Calculated properties

crystal & symmetry & case & method & remark & result \\
\hline
CH$_{3}$N(CH$_{2}$)CH$_{2}$* → CH$_{3}$NCH$_{2}$* + CH$_{2}$* on Al/Sc-terminated Al$_{3}$Sc(111) & - & - & rev-vdW-DF2 & - & C-N distance in the transition state (breaking bond) 2.08 Å; magnitude of the transition state's imaginary frequency (rigid slab) 471 cm-1; net Bader charge on the adsorbate in the transition state -2.02 e; zero-point correction to the forward barrier -0.15 eV \\
loss of Br⁻ from BBr$_{3}$ on gas-phase electron attachment to leave neutral BBr$_{2}$ & - & - & ωB97M-V//ωB97X-D3(BJ) & not checked against measurements & thermochemical threshold energy at 0 K 1.02 eV \\
ScAl$_{7}$N$_{8}$ & Cm & O atom occupying a N lattice site (ON), ordered alloy, Wyckoff position 2a, neighbors: 3 Al + 1 Sc, mean distance 1.92 Å, elemental reservoirs & HSE06 & a lower state may be missing; not checked against measurements & formation energy with Fermi level in mid gap -2.71 eV; most stable charge with Fermi level in mid gap 1 e; formation energy with Fermi level at valence band top (charge +1) -5.40 eV; formation energy with Fermi level at valence band top (charge 0) -0.61 eV; formation energy with Fermi level at valence band top (charge -1) 4.41 eV \\
CCHCHC(O)CHC/Ru(10$\bar{1}$5) & - & - & rev-vdW-DF2 & this method missed its lab check & formation energy (against CH4(g), H2O(g) and H2(g)) 5.40 eV \\
gas-phase electron-impact dissociative ionization e + MoHCl$_{4}$ → MoHCl$_{3}$⁺ + Cl + 2e & - & - & B2GP-PLYP-D3(BJ)//ωB97X-D3(BJ) & not checked against measurements & thermochemical threshold energy at 0 K 11.15 eV \\
layered hexagonal GaN alloyed with Ca and Ta (33.3% and 16.7% of the cation sublattice, respectively), flat layers imposed & - & zero pressure, one Ga$_{24}$Ca$_{16}$Ta$_{8}$N$_{48}$ SQS & r2SCAN & not checked against measurements & energy relative to the wurtzite phase 125.0 meV per formula unit \\
dried amorphous SiO$_{2}$ surface with strained, exposed Si and a free OH density of 1.4 nm⁻² & - & Al atom (in AlCl2; bonded to 2 Cl, and to 2 O of the surface) of reacted AlCl3 (split into AlCl2 (on O) and Cl (on Si)), adsorbed at a surface density of 0.69 × 10¹⁴ per cm² & r2SCAN ΔSCF on r2SCAN+rVV10 geometries & not checked against measurements; one small patch, and a learned potential made the glass; the surface is metastable, as it has a lower form; other products may be lower & core-level Al 2p3/2 binding-energy shift (relative to Al bonded to 3 Cl in gaseous AlCl3) -1.81 eV; initial-state part of the Al 2p3/2 shift (relative to Al bonded to 3 Cl in gaseous AlCl3) -1.05 eV; final-state (screening) part of the Al 2p3/2 shift (relative to Al bonded to 3 Cl in gaseous AlCl3) -0.76 eV \\
m-hafnia & - & Mo atom occupying a Hf lattice site (MoHf), M$_{tot}$ = 1 μ_B at q = -3, M$_{tot}$ = 0 μ_B at q = -4, metastable state at q = -3 & r2SCAN & one charge is never the lowest (negative U); one charge would lose its carrier to a band; such energies were too low in their lab check & vertical photoionization energy (electron release from charge -4) 0.71 eV \\
β-silicon nitride & - & Sb atom occupying a N lattice site (SbN), charge +1, spin 1/2, on the N site with 3 Si at a mean 1.74 Å, about Cs symmetry, nucleus: Si with 4 N at 1.72 to 1.74 Å, 4.17 Å from the atom with the most spin, mean of 2 alike & HSE06 & this charge is never the stable one & net spin on the atom (in its Voronoi cell) 0.005 electrons; net s spin on the atom (in its PAW sphere) 0.001 electrons; net p spin on the atom (in its PAW sphere) 0.002 electrons; net d spin on the atom (in its PAW sphere) 0.001 electrons \\
vacant O site near the boundary between HfO$_{2}$/SiO$_{2}$ and a Si$_{0.75}$Ge$_{0.25}$(001) layer constrained to the in-plane Si lattice constant & - & 2.6 Å into the amorphous SiO2 from interface 1, the upper (001) face of Si0.75Ge0.25 against SiO2, total charge 0, reaction: among the atoms of Si-Si + H2, a step that breaks H-H and forms Hf-O, Si-H and Si-H & HISS & one path at one site in one model; a more direct path may be much lower; not checked against measurements & energy of the transition state relative to the neutral site alone and H2 in the gas 1.88 eV \\
diamond-cubic germanium & - & Sn–H defect pair (Sn$_\text{Ge}$–H$_\text{i}$), M$_{tot}$ = 0 μ_B at q = +1, M$_{tot}$ = 1 μ_B at q = 0, metastable state at q = 0 & HISS & one charge is never the lowest (negative U); the pair isn't bound at some charges; such values missed their lab check & vertical photoionization energy (electron release from charge 0) 0.20 eV; vertical emission energy if radiative (hole capture at charge 0) 0.86 eV \\
amorphous InGaZnO4 with 6.9 OH per nm² & - & reaction O-BCl2* + H2O → O-BCl(OH)* + HCl (co-reactant's ligand exchange; following O-H* + BCl3 → O-BCl2* + HCl; the grafted B is bonded to one O and one OH of the surface), 1.16 nm² cell & HSE06-D3(BJ)//r2SCAN+rVV10 & not checked against measurements; one patch of a glass that a learned potential made & adsorption energy before reaction (negative if bound) -0.99 eV; reaction energy (from the separated reactants to the separated products) 0.09 eV; reaction energy (from the separated reactants to the separated products, at the best site found) -0.08 eV \\
wurtzite AlN in which Zn replaces 2.08% of the cations and O replaces 2.08% of the anions & - & zero pressure, one Al$_{47}$ZnN$_{47}$O SQS & r2SCAN+rVV10 & - & effective coordination number of O 3.4; mean bond length of O 1.895 Å \\
cleavage of cyclo[CH(SiH)CHCHCHCH]* to C5H5* and SiH* over Si-terminated RhSi(011) (MnP-type cell with b < a < c) & - & - & harmonic transition-state theory on r2SCAN+rVV10//rev-vdW-DF2 & the same calculation in rev-vdW-DF2 missed its lab check on barriers & log10 of the forward rate constant in s⁻¹ (200 °C) 6.1; log10 of the forward rate constant in s⁻¹ (300 °C) 7.3; log10 of the forward rate constant in s⁻¹ (400 °C) 8.2; log10 of the backward rate constant in s⁻¹ (300 °C, per site at unit coverages) 10.6 \\
Cu & Fm-3m & cleavage through a sheet of interstitial N in the (111) plane, 4.52 N per nm² or 1 per 4 primitive cells of the plane, neutral cell, cut between atomic planes 2.06 Å apart & r2SCAN & not checked against measurements & change in the rigid work of separation per N atom (from the pure crystal's) -0.28 eV; peak traction (in rigid separation) 21.8 GPa; relative change in the peak traction (from the pure crystal's) -2.2 % \\
the aqueous conversion of [Ce(C3H2O4)(H2O)8]⁺ (tricapped trigonal prismatic, doublet, ligand bound by 1 carboxyl O) to [Ce(C3H2O4)(H2O)5]⁺ (capped trigonal prismatic, doublet, ligand bound by 2 carboxyl O) & - & balanced by liquid water; ligand, in any protonation state: malonate & LC-ωPBE-D3(BJ)/SMD//B3LYP-D4 with no outer waters & not checked against measurements & standard Gibbs energy change at 25 °C -21.0 kJ/mol \\
CoCp adsorbed on Co/Si-terminated CoSi(100) & - & - & rev-vdW-DF2 & - & net Bader charge on the adsorbate -0.20 e; work function change on adsorption (one adsorbate per 1.17 nm²) -0.46 eV; highest harmonic wavenumber of the adsorbate 3147 cm-1 \\
c-silicon & - & C–O defect pair (C$_\text{i}$–O$_\text{i}$), charge 0, atom: Si with 1 C at 1.76 Å, 1 O at 1.86 Å and 3 Si at 2.31 to 2.54 Å, 1.8 Å from the defect & r2SCAN ΔSCF & such values missed their lab check; one k-point can split like atoms by about 0.3 eV; the frozen core may make Si's shifts 10 to 20% too large & core-level Si 2p binding-energy shift (relative to the perfect crystal) 0.90 eV; initial-state part of the Si 2p shift (relative to the perfect crystal) 0.54 eV; final-state (screening) part of the Si 2p shift (relative to the perfect crystal) 0.36 eV \\
P substituting for one W atom at a depth of 3.1 Å in W(100) & - & - & rev-vdW-DF2 & - & height of P above the clean surface's top atoms -3.33 Å; displacement of P from the lattice site 0.26 Å; distance from P to the nearest W 2.59 Å; Bader charge of P -0.77 e; largest displacement of a host atom 0.08 Å \\
fourth transition state in the aqueous cleavage of the Si-Si bond of SiH2(OH)-SiF3 (a cluster model of silicon) by F⁻ & - & 3 further explicit waters, etchant at 1 mol/L, associative path; at this point: Si-O forms and H transfer & B3LYP-D4/C-PCM & - & Si-Si distance (bond to the leaving group) 4.139 Å; magnitude of the imaginary frequency 1132 cm-1 \\
gas-phase dissociative electron attachment e⁻ + Ru(EtCp)(CO)2 → Ru(CO)2⁻ + EtCp & - & - & B2GP-PLYP-D3(BJ)//ωB97X-D3(BJ) & not checked against measurements & thermochemical threshold energy at 0 K 2.84 eV \\
the reaction Al(N(CH3)2)Cl2* → AlCl2* + N(CH3)2* on Al-terminated Al3Ti(110) & - & - & r2SCAN+rVV10//rev-vdW-DF2 & the same calculation in rev-vdW-DF2 missed its lab check & activation barrier from the adsorbed reactant 1.02 eV; energy of the transition state relative to the gas-phase reactant -1.59 eV \\
amorphous In-Ga-Zn oxide (In:Ga:Zn = 4:2:3) & - & O atom (bonded to 2 In, 1 Ga and 1 Zn; 2.85 Å from the defect) at an O vacancy holding one H (charge +1; as H on metal; the missing O was bonded to 1 In, 1 Ga and 2 Zn; nearest metals Ga at 1.7 Å, Zn at 2.1 Å, In at 2.5 Å, Zn at 2.8 Å and Zn at 3.5 Å) & LAK on r2SCAN geometries & such values missed their lab check; a learned potential made the glass; the sign means little, as η is near 1 & quadrupole coupling C_Q of ¹⁷O 2.80 MHz \\
elementary step SiI$_{3}$CH$_{3}$* → SiI$_{2}$CH$_{3}$* + I* on the Si-terminated (210) surface of TiSi (cell with b < c < a) & - & - & rev-vdW-DF2 & this method missed its lab check; an adsorbate has partly split; the saddle is mainly another motion than the bond's breaking & activation barrier from the adsorbed reactant 0.02 eV \\